Calculations on Rh(CO)3 on Rh(111) with rev-vdW-DF2 yield a minimum Rh-Rh bond length between adsorbate and surface of 2.55 Å, a shortest C-Rh distance (adsorbate C, surface Rh) of 1.94 Å, a longest intra-adsorbate Rh-C bond length of 2.02 Å, a longest intra-adsorbate C-O bond length of 1.24 Å and a d(Rh–O) in the adsorbate of 2.23 Å.